CuAu-ordered Ga₂AsP / HSE06 / lattice thermal conductivity along the most conductive direction at 300 K from the Boltzmann transport equation with HSE06: 48.52 W/m-K
Al3 B4 La1 O12 in R32, temperature: 300, grain: 20 / HSE06 / lattice thermal conductivity along the most conductive direction at 300 K from the Boltzmann transport equation with HSE06: 9.08 W/m-K / isotopically pure mean κ_L at 300 K (HSE06, BTE): 8.69 W/m-K / relative weight of the four-phonon channel in the scattering of phonons that carry heat, from HSE06-based Boltzmann transport at 300 K: 9.0 % / κ-weighted median phonon MFP (HSE06, BTE, 300 K): 20.6 nm / κ_lat (a axis, 300 K, HSE06 BTE): 9.08 W/m-K / κ_L along b at 300 K (BTE, HSE06): 9.08 W/m-K
As3 Ca2 S1 Te1 Tm3 in Cm, temperature: 300 / HSE06 / lattice thermal conductivity along the most conductive direction at 300 K from the Boltzmann transport equation with HSE06: 5.88 W/m-K / isotopically pure mean κ_L at 300 K (HSE06, BTE): 4.17 W/m-K / relative weight of the four-phonon channel in the scattering of phonons that carry heat, from HSE06-based Boltzmann transport at 300 K: 7.0 % / κ-weighted median phonon MFP (HSE06, BTE, 300 K): 53.1 nm / κ_lat (a axis, 300 K, HSE06 BTE): 2.96 W/m-K / κ_L along b at 300 K (BTE, HSE06): 5.88 W/m-K
Co1 Cr4 Mg1 O8 in F-43m, temperature: 300 / HSE06 (remark: without scattering by spins) / lattice thermal conductivity along the most conductive direction at 300 K from the Boltzmann transport equation with HSE06: 50.35 W/m-K / isotopically pure mean κ_L at 300 K (HSE06, BTE): 51.00 W/m-K / κ_lat (a axis, 300 K, HSE06 BTE): 50.35 W/m-K / κ_L along b at 300 K (BTE, HSE06): 50.35 W/m-K / component of the lattice thermal conductivity tensor along c at 300 K (DFT-HSE06, BTE): 50.35 W/m-K
silver aluminum diselenide in Pna2₁, temperature: 300 / HSE06 / lattice thermal conductivity along the most conductive direction at 300 K from the Boltzmann transport equation with HSE06: 1.11 W/m-K / isotopically pure mean κ_L at 300 K (HSE06, BTE): 1.00 W/m-K / relative weight of the four-phonon channel in the scattering of phonons that carry heat, from HSE06-based Boltzmann transport at 300 K: 23.1 % / κ-weighted median phonon MFP (HSE06, BTE, 300 K): 50.7 nm / κ_lat (a axis, 300 K, HSE06 BTE): 0.83 W/m-K / κ_L along b at 300 K (BTE, HSE06): 1.04 W/m-K
B1 Be2 Cu1 S4 in I-42m, temperature: 300 / HSE06 / lattice thermal conductivity along the most conductive direction at 300 K from the Boltzmann transport equation with HSE06: 22.23 W/m-K / isotopically pure mean κ_L at 300 K (HSE06, BTE): 21.60 W/m-K / relative weight of the four-phonon channel in the scattering of phonons that carry heat, from HSE06-based Boltzmann transport at 300 K: 6.3 % / κ-weighted median phonon MFP (HSE06, BTE, 300 K): 192.7 nm / κ_lat (a axis, 300 K, HSE06 BTE): 20.67 W/m-K / κ_L along b at 300 K (BTE, HSE06): 20.67 W/m-K
Al2 Be1 N4 Si1 in I-42m, temperature: 300 / HSE06 / lattice thermal conductivity along the most conductive direction at 300 K from the Boltzmann transport equation with HSE06: 126.84 W/m-K / isotopically pure mean κ_L at 300 K (HSE06, BTE): 115.39 W/m-K / relative weight of the four-phonon channel in the scattering of phonons that carry heat, from HSE06-based Boltzmann transport at 300 K: 2.2 % / κ-weighted median phonon MFP (HSE06, BTE, 300 K): 134.6 nm / κ_lat (a axis, 300 K, HSE06 BTE): 107.87 W/m-K / κ_L along b at 300 K (BTE, HSE06): 107.87 W/m-K
Al2 N4 Sn1 Zn1 in I-4 / HSE06 / lattice thermal conductivity along the most conductive direction at 300 K from the Boltzmann transport equation with HSE06: 55.77 W/m-K
cesium metaniobate in R-3, temperature: 300 / HSE06 / lattice thermal conductivity along the most conductive direction at 300 K from the Boltzmann transport equation with HSE06: 2.62 W/m-K / isotopically pure mean κ_L at 300 K (HSE06, BTE): 1.96 W/m-K / relative weight of the four-phonon channel in the scattering of phonons that carry heat, from HSE06-based Boltzmann transport at 300 K: 11.9 % / κ-weighted median phonon MFP (HSE06, BTE, 300 K): 4.2 nm / κ_lat (a axis, 300 K, HSE06 BTE): 2.62 W/m-K / κ_L along b at 300 K (BTE, HSE06): 2.62 W/m-K
B4 Mo1 Y1 in Pbam / HSE06 / lattice thermal conductivity along the most conductive direction at 300 K from the Boltzmann transport equation with HSE06: 54.41 W/m-K
BaDyAgTe3 in Cmcm, temperature: 300 / HSE06 / lattice thermal conductivity along the most conductive direction at 300 K from the Boltzmann transport equation with HSE06: 1.56 W/m-K / isotopically pure mean κ_L at 300 K (HSE06, BTE): 1.07 W/m-K / relative weight of the four-phonon channel in the scattering of phonons that carry heat, from HSE06-based Boltzmann transport at 300 K: 12.6 % / κ-weighted median phonon MFP (HSE06, BTE, 300 K): 15.5 nm / κ_lat (a axis, 300 K, HSE06 BTE): 1.56 W/m-K / κ_L along b at 300 K (BTE, HSE06): 0.72 W/m-K
cubic lanthanum(III) oxide in Ia-3, temperature: 300 / HSE06 / lattice thermal conductivity along the most conductive direction at 300 K from the Boltzmann transport equation with HSE06: 6.43 W/m-K / isotopically pure mean κ_L at 300 K (HSE06, BTE): 6.44 W/m-K / relative weight of the four-phonon channel in the scattering of phonons that carry heat, from HSE06-based Boltzmann transport at 300 K: 2.8 % / κ-weighted median phonon MFP (HSE06, BTE, 300 K): 98.8 nm / κ_lat (a axis, 300 K, HSE06 BTE): 6.43 W/m-K / κ_L along b at 300 K (BTE, HSE06): 6.43 W/m-K